{"formula": "HCOOH adsorbed on hydroxylated wurtzite ZnO(0001) with 5.6 bridging OH per nm²", "case": "coverage 0.92 per nm², intact", "xc": "HSE06-D3//r²SCAN+rVV10", "remark": "not checked against measurements; the slab has an unscreened polarization field; at best metastable, as a reacted form is lower in r2SCAN+rVV10; a bond of the surface opens", "adsorption energy E_ads (negative = exothermic) [eV]": -1.53}
{"formula": "O3(ads) on C2H5-precovered Ru(10-15) with a C2H5 areal density of 5.9 × 10^14 cm⁻²", "case": "1.35 nm² cell", "xc": "optB88-vdW//rev-vdW-DF2", "remark": "the same calculation in rev-vdW-DF2 missed its lab check on clean surfaces; includes a transfer of charge that depends on the cell, and is probably overstated; an adsorbed state may be short-lived; only a state on top of the layer, and a chemisorbed one may have been missed; it may split as it lands; the layer has a lower arrangement that the search missed; the search may have missed a lower arrangement of the layer", "E_ads (negative if bound) [eV]": -0.92}
{"formula": "HCl adsorbed on Cl-precovered (5.2 nm⁻²) Si-terminated NiSi2(111)", "case": "1.15 nm² cell", "xc": "RPBE//rev-vdW-DF2", "remark": "the same calculation in rev-vdW-DF2 missed its lab check on clean surfaces", "E_ads (negative if bound) [eV]": 0.03, "adsorption energy relative to that on the clean surface (positive = destabilized) [eV]": 0.01}
{"formula": "CoCp2 adsorbed on Co/Si-terminated CoSi(100) precovered with 3.8 I per nm²", "case": "1.56 nm² cell", "xc": "rev-vdW-DF2", "remark": "this method missed its lab check on clean surfaces; the search may have missed a lower arrangement of the layer", "E_ads (negative if bound) [eV]": -2.23, "adsorption energy relative to that on the clean surface (positive = destabilized) [eV]": -0.83}